Q: What does vdW-DF2 give for Pt$_{2}$S$_{3}$ in No. 166 (3 GPa)?
A: The computed band gap is 0.0 eV.

Q: What does LDA give for HgAg$_{5}$Zn$_{2}$ in No. 139?
A: The computed band gap is 0.0 eV.

Q: What does HISS give for YMn3Zn9 in C2/m (remark: not the ground state)?
A: The computed band gap is 0.0 eV.

Task: estimate the HSE result for Ag$_{3}$NO$_{3}$Se in No. 161 (+1.5% axial strain in the [1$\bar{1}$00] direction).
Answer: computed band gap 1.8 eV